Simulation summary

ScZrP2 in R-3m, Ta substituting for Zr, 1 in 7
functional: r2SCAN+SOC
remark: doubtful: it includes the strain energy of another functional's geometry
substitution energy E_sub: 2.0 eV

AlGa3In3Sb7 in Cm, monoclinic, In_Ga^0 center (site 2 of 3), 42-atom cell, from the pure elements
functional: r2SCAN+D3(BJ)
E_f: -0.1 eV

Cs2In2As2O in C2/m, Se substituting for As, 1 in 8
functional: PET-MAD-S 1.6 (machine-learned potential)
substitution energy E_sub: -0.7 eV

MnAcOTe2 in C2/m, monoclinic, v_O^0 center, 30-atom cell
functional: DFT-PBEsol
remark: not the ground state
max. displacement of host atoms: 0.235 Å

Ta6Al7 in R-3m
functional: DFT (r2SCAN)
calculated energy band gap: 0.0 eV

Sn3Ga2Sr3 in P21/m, monoclinic, In_Sn center (9-fold site), 1 in 12
functional: hybrid DFT (HSE06)
calculated E_LUMO − E_HOMO: 0.000 eV

VLiSi2O6 pyroxene, (001) slab, 7.4 Å film
functional: DFT (r2SCAN)
mean nearest-neighbour distance: 1.673 Å
distance between the top and bottom atomic planes of the slab: 6.693 Å
shortest interatomic distance: 1.564 Å

TiSiO4, (010) film, about 9 Å thick (on the ordered crystal's own axes)
functional: DFT (r2SCAN)
VBM depth below vacuum: 8.1 eV

Cu6Ag in R-3, rhombohedral
functional: r2SCAN+SOC
DOS within ~0.4 eV of E_F: 0.287 states/eV per atom

La2Pd5Ge2 in P4/mmm, neutral Pd vacancy (12-fold site), 36-atom cell, from the pure elements
functional: hybrid DFT (HSE06)
remark: doubtful: it includes the strain energy of another functional's geometry
E_f: 1.5 eV

InSbS in C2/m, monoclinic, Te_S center, 1 in 12
functional: PBEsol+D3(BJ)
remark: doubtful: it includes the strain energy of another functional's geometry
substitution energy E_sub: 0.8 eV

Ni3Pt4Fe2 in C2/m, monoclinic
functional: PET-OMat-S (machine-learned potential)
isotropic shear modulus μ (Hill approximation): 101.9 GPa
Young's modulus (Voigt–Reuss–Hill average): 262.0 GPa
Poisson's ratio (Voigt–Reuss–Hill average): 0.286
longitudinal wave velocity of the polycrystalline aggregate: 4.720 km s⁻¹
transverse sound velocity v_t of the polycrystalline aggregate: 2.585 km s⁻¹
elastic Debye temperature θ_D: 365.6 K

InAl2GaCo3 in C2/m, monoclinic
functional: DFT (r2SCAN)
cell volume per atom: 14 Å3/atom

InPd in P6/mmm, hexagonal, Pd_i^0 center, 36-atom cell, In-rich
functional: DFT-PBEsol
E_f: 0.9 eV

GaZnNb in P4/nmm, tetragonal, (100) slab, 5.5 Å film
functional: optB88-vdW
work function: 4.2 eV

Al4Pt3IrCa2 in P-4m2, tetragonal, v_Al^0 center (site 1 of 3), 30-atom cell, from the pure elements
functional: DFT (r2SCAN)
E_f: 2.2 eV

Al4CuNiRu2 in Cm, monoclinic, Co_Ni center, 1 in 4
functional: r2SCAN+rVV10
DOS within ~0.4 eV of E_F: 0.348 states/eV per atom

WZr2Si2 in P4/mbm, tetragonal
functional: DFT (r2SCAN)
DOS within ~0.2 eV of E_F: 0.303 states/eV per atom

RhCa3 in Pnma, orthorhombic, (100) slab, 7.6 Å film
functional: DFT (LDA)
remark: doubtful
DOS within ~0.2 eV of E_F: 0.647 states/eV per atom

RhTi2 in I4/mmm, tetragonal, Lu_Rh center, 1 in 9
functional: DFT-PBEsol
substitution energy E_sub: 3.6 eV

ZrS2 in C2/m, monoclinic, v_S^0 center (site 2 of 3), 36-atom cell
functional: DFT (LDA)
highest spin moment of any atom: 0.000 μ_B

Sb2SeTe2 in P21/m, monoclinic, sheet, 3 layers
functional: PET-MAD-S 1.6+D3(BJ) (machine-learned potential)
cleaving energy: 0.3 J/m^2

Ag2Mg6Ba in P4/mmm, tetragonal
functional: PET-OMat-S (machine-learned potential)
C44: 24.30 GPa
Poisson's ratio (Voigt–Reuss–Hill average): 0.342

Sn2Cu in Fm-3m, cubic, (311) slab, 9.6 Å film
functional: r2SCAN+SOC
DOS within ~0.2 eV of E_F: 0.412 states/eV per atom